According to hybrid DFT (HSE06), RhZn₂Al₆ [P-62m, no. 189] (remark: doubtful: it includes the strain energy of another functional's geometry) has a heat of formation of -0.28 eV per atom.
At the DFT (PBEsol) level, Zn₂Ge₂P₃Sb [C2, no. 5] shows a heat of formation of -0.12 eV per atom.
At the optB88-vdW level, Cu2CrS4 [I-42m] (remark: doubtful: it includes the strain energy of another functional's geometry) shows a heat of formation of -0.50 eV per atom.
At the MACE-MPA-0 (machine-learned potential) level, Sc₄TlIn₃Se₈ [R-3m, no. 166] shows a heat of formation of -1.21 eV per atom.